DFT results

r2SCAN meta-GGA predicts that Cu in place of Mo at the coincidence heterointerface of tetragonal MoSi2(110) and O-terminated trigonal α-quartz SiO2(0001) (most stable site, one solute atom per 1.59 nm², matched at 9:7 surface cells, rotated by 19°, SiO2 strained by 4.4% and 4%) (remark: an idealized interface, with no sites tried inside the SiO2; the partner has distorted) has a solute-to-nearest-Si distance for the Cu solute of 2.46 angstrom, a solute-to-nearest-Mo distance for the Cu solute of 2.68 angstrom, a solute-to-nearest-O distance for the Cu solute of 2.88 angstrom, a QTAIM charge of the Cu solute of 0.03 e and a Voronoi cell volume of the Cu solute of 16.7 Å3.